First-principles data

We ran r²SCAN+U on alluaudite-type NaFe3(PO4)3 and found that its number of electrons in occupied 3d states per Fe atom is 5.8, its band center ε_3d − E_VBM of occupied Fe states is -6.11 eV, its number of electrons in occupied 3p states per P atom is 1.0, its band center ε_3p − E_VBM of occupied P states is -6.79 eV, its number of electrons in occupied 2p states per O atom is 5.1 and its band center ε_2p − E_VBM of occupied O states is -4.56 eV.
We ran r2SCAN on Sr6AgAu (P-31c) and found that its number of electrons in occupied 4d states per Ag atom is 9.9, its centre of gravity of the occupied Ag 4d states with respect to the Fermi energy is -5.31 eV, its number of electrons in occupied 5d states per Au atom is 9.9 and its centre of gravity of the occupied Au 5d states with respect to the Fermi energy is -5.00 eV.
We ran r²SCAN+rVV10 on Fr5ClF4 (C2/m, no. 12) and found that its energy separation ΔE to the next valence band is 0.00 eV.
We ran r2SCAN on PdInIrO6 (P-31c, no. 163) and found that its largest spin magnetic moment in an atom-centered sphere is 0.76 μB.
We ran r²SCAN+rVV10 on Ca5Zn2Bi5 (C2/m, no. 12) and found that its nearest-neighbour bond length d(Zn–Bi) is 2.79 angstrom, its nearest-neighbour bond length d(Ca–Zn) is 2.98 angstrom, its nearest-neighbour bond length d(Ca–Bi) is 3.20 angstrom and its closest Bi–Bi contact distance is 3.26 angstrom.
When KCmGeS4 (P21) is calculated with r²SCAN+rVV10, the electron band mass is 1.50 m₀.
We ran r2SCAN on Y3InC3 (Pmma) and found that its Im ε_inter at ħω = 3 eV is 9.7 and its Im ε_inter at ħω = 5 eV is 7.2.
We ran r²SCAN+U on Na4Ni3Sb2O10 (C2/m, no. 12) and found that its ΔHf is -1.70 eV/atom.
We ran r2SCAN on CaAl2As2 (R-3m, no. 166) and found that its energy separation ΔE to the next valence band is 1.41 eV.
When Cs3Y2PuSe6 (C2/m, no. 12) is calculated with r²SCAN+rVV10, the magnetisation μ0M is 0.15 T.
We ran r2SCAN on CaAu10Zn2 (Fmmm) and found that its N_3d(EF) of Ca in states/(eV·Ca atom) is 0.25, its N_5d(EF) of Au in states/(eV·Au atom) is 0.072 and its N_3d(EF) of Zn in states/(eV·Zn atom) is 0.008.
We ran r2SCAN on Ca5Pt4Ag (P4/mmm, no. 123) and found that its C_abs/V of a small sphere in water (400–700 nm) is 32 μm²/μm³ and its C_abs/V of a small sphere in water (700–1350 nm) is 3.0 μm²/μm³.